We ran r2SCAN+SOC on a neutral N interstitial in Ta3Ru [Pm-3n] (32-atom cell) and found that its mean density of states in a window of roughly ±0.4 eV centred on EF is 0.566 states/eV per atom.
We ran DFT-r2SCAN on a neutral Xe interstitial in SrPtTeO6 [P312] (27-atom cell, from the pure elements) and found that its energy of formation is 5.64 eV.